Computed values

Task: estimate the HSE06 result for LiHg2TlSeS3 (Cm, monoclinic) (remark: doubtful: it includes the strain energy of another functional's geometry).
Answer: energy of mixing from LiHg2TlS4 and LiHg2TlSe4 in the I-42m structure 2.588 meV/atom